{"formula": "Ni4Au2CuAgPb8", "sg": "C2/m", "case": "at 3 GPa", "xc": "r²SCAN", "largest Pb–ligand distance in the first coordination shell [angstrom]": 2.888, "relative change in volume ΔV/V_0 [%]": -3.428}